DFT results

* reaction SiBr* → Br* + Si* on Si-terminated TiSi(210) (axes b < c < a): harmonic transition-state theory on rev-vdW-DF2 (remark: this method missed its lab check on barriers) log₁₀ of the forward rate constant k_f (s⁻¹) at 200 °C 12.0, log₁₀ of the forward rate constant k_f (s⁻¹) at 300 °C 12.1, log₁₀ of the forward rate constant k_f (s⁻¹) at 400 °C 12.2, log10 of the backward rate constant in site⁻¹ s⁻¹ at 300 °C and unit coverages 9.7
* RuO(C6H6)* → Ru(C6H6)* + O* on Ru(0001): harmonic transition-state theory on optB88-vdW//rev-vdW-DF2 (remark: the same calculation in rev-vdW-DF2 missed its lab check on barriers) log₁₀ of the forward rate constant k_f (s⁻¹) at 200 °C 11.4, log₁₀ of the forward rate constant k_f (s⁻¹) at 300 °C 11.8, log₁₀ of the forward rate constant k_f (s⁻¹) at 400 °C 12.0, log10 of the backward rate constant in site⁻¹ s⁻¹ at 300 °C and unit coverages 5.5